PET-OMat-S (machine-learned potential) predicts that LaTi2Ge4 (space group I4/mmm) (remark: without LO-TO splitting) has a highest Γ-point phonon frequency of 268 cm⁻¹. DFT-PBEsol gives Nb2LuLaO8 (space group Cm, #8) (-1% biaxial strain parallel to (001)) (remark: without LO-TO splitting) a highest Γ-point phonon frequency of 848 cm⁻¹. DFT-PBEsol predicts that Ru3Nb2La (space group P4/mmm, #123) (+2.4% biaxial strain parallel to (100)) (remark: without LO-TO splitting) has a highest Γ-point phonon frequency of 249 cm⁻¹. DFT-PBEsol gives NiCoTe2O2 (space group P4mm, #99) (ε_biax = +2.4% in the (001) plane, all other strains zero) (remark: without LO-TO splitting) a highest Γ-point phonon frequency of 510 cm⁻¹.